barium lead tin oxide (BaPbSn2O6) in Amm2, -4.5% biaxial strain in the (100) plane
functional: HSE06@PBE
calculated band gap: 3.2 eV

indium gallium aluminum nitride (InGa6AlN8) in P-42m, +2.4% biaxial strain in the (001) plane
functional: HSE06@PBE
calculated band gap: 2.3 eV

Au2Te2Se, two-dimensional structure
functional: HSE06
calculated band gap: 0.0 eV

WMoSeSTe2 in P3m1, +1.6% uniaxial strain along [11-20]
functional: HSE06
calculated band gap: 0.9 eV

ScB4Al3N8 in Pm
functional: HSEsol
calculated band gap: 3.6 eV

anatase-type tin dioxide, -2% uniaxial strain along [110]
functional: GW (G₀W₀@PBE)
calculated band gap: 3.2 eV
lab value: unstrained SnO2 (tetragonal): band gap = 3.6 eV (bulk value)

vanadium dihydride in I4/mmm, on the lattice of CrH2
functional: GGA-PBEsol
calculated band gap: 0.0 eV

gallium aluminum arsenide (GaAl2As3) in P3m1, +1.2% biaxial strain in the (0001) plane
functional: GW (G₀W₀@PBE)
calculated band gap: 1.6 eV

Ti2N2O in Cmc21, +2% uniaxial strain along [100], other dimensions held
functional: GGA-PBEsol
calculated band gap: 2.0 eV

CaTaNbO6 in F-43m
functional: rSCAN
calculated band gap: 2.2 eV

lanthanum aluminate in Pm-3m, on the lattice of LaMnO3
functional: GGA-PBE
calculated band gap: 3.3 eV
lab value: unstrained LaAlO3 (perovskite): band gap = 5.6 eV (d-state bandgap)

potassium lanthanum vanadium oxide (KLaV2O6) in P4/mmm
functional: WC
calculated band gap: 0.0 eV

Sr2Hf2O5Te in I422, at 2 GPa
functional: r2SCANh
calculated band gap: 2.8 eV

cadmium zinc telluride (CdZnTe2) in R3m, at 2 GPa
functional: PBE0@PBE
calculated band gap: 2.2 eV

TiPd3 in Pm-3m, on the lattice of TiRh3
functional: GGA-PBEsol
calculated band gap: 0.0 eV

In2GaN3 in P3m1
functional: PBE0@PBE
calculated band gap: 1.7 eV

gallium aluminum antimonide (GaAl2Sb3) in P3m1, +2.4% biaxial strain in the (10-10) plane
functional: HSE03
calculated band gap: 0.8 eV

InWO3 in Pm-3m, started as Pm-3m
functional: PW91
calculated band gap: 0.0 eV

6H-silicon carbide in P63mc
functional: GW (G₀W₀@PBE)
calculated band gap: 2.9 eV
lab value: band gap = 2.9 eV (6H)

magnesium aluminum tin oxide (MgAl2SnO6) in R32, at 8 GPa
functional: LDA
calculated band gap: 1.8 eV

InSbSeTe2 in Imm2, +2.4% biaxial strain in the (001) plane, other dimensions held
functional: GGA-PBEsol
calculated band gap: 0.0 eV

magnesium zinc telluride (MgZn7Te8) in Pm
functional: HSE06@PBE
calculated band gap: 2.2 eV

Pt4GeSi3 in Pmc21
functional: r²SCAN
calculated band gap: 0.0 eV

iridium copper fluoride (IrCuF8) in Imm2, -1.5% uniaxial strain along [100]
functional: GGA-PBE
remark: doubtful: the gap is so narrow that the bands may be crossed or inverted
calculated band gap: 0.1 eV